[PBEsol] hexagonal Na2AuSn3 [P63/mmc], Na-site W (6-fold site), substitution level 1/8 (remark: doubtful: the moment doesn't fit the electron count, so bands are partly filled on this k-mesh): net μ_spin per cell = 0.505 μB, largest atomic spin magnetic moment = 0.353 μB
[PBEsol] MnCu2TeO6 [R3], neutral Mn-on-Te antisite, 40-atom cell (remark: doubtful): net μ_spin per cell = 7 μB, largest atomic spin magnetic moment = 2.502 μB
[PBEsol] trigonal Ga3AlP3Sb [P3m1], Al-site Ni (next to 3 P and 1 Sb), substitution level 1/6 (remark: doubtful: the moment doesn't fit the electron count, so bands are partly filled on this k-mesh): net μ_spin per cell = 0.750 μB, largest atomic spin magnetic moment = 0.366 μB
[PBEsol] rhombohedral PZT 50/50 [R3m], Pb-site Au (site 2 of 2), substitution level 1/8: net μ_spin per cell = 1 μB, largest atomic spin magnetic moment = 0.321 μB
[HSE06] stannite Cu2CdSiTe4 [I-42m], Mo substituting for Cu, 1 in 8 (remark: doubtful): net μ_spin per cell = 3 μB
[PBEsol] rhombohedral YInSe2 [R3m], neutral In-on-Se antisite (3-fold site), simulation box of 28 atoms (remark: doubtful): net μ_spin per cell = 0.924 μB
[r2SCAN+rVV10] rhombohedral Sc6MoO12 [R-3], Sc-site Mn, substitution level 1/18: net μ_spin per cell = 4 μB, largest atomic spin magnetic moment = 3.389 μB
[r2SCAN+D3(BJ)] ZrSnS3Se [P3m1], Ta substituting for Zr (site 2 of 2), 1 in 6 (remark: doubtful: the moment doesn't fit the electron count, so bands are partly filled on this k-mesh): net μ_spin per cell = 0.591 μB, largest atomic spin magnetic moment = 0.196 μB
[r2SCAN+rVV10] wolframite-type magnesium tungstate, W-site Co, dopant: Co, 25%: net μ_spin per cell = 3 μB, largest atomic spin magnetic moment = 1.405 μB
[r²SCAN] VP2O7 [P21], Nb substituting for V, 1 in 4: net μ_spin per cell = 4 μB, largest atomic spin magnetic moment = 1.228 μB
[PBEsol] triclinic TlBi2Cl7 [P-1], neutral Cl vacancy (site 2 of 7), simulation box of 40 atoms: net μ_spin per cell = 1 μB, largest atomic spin magnetic moment = 0.352 μB
[r²SCAN] CaPS3, neutral S-on-P antisite in a sheet, 40-atom cell: net μ_spin per cell = 1 μB, largest atomic spin magnetic moment = 0.159 μB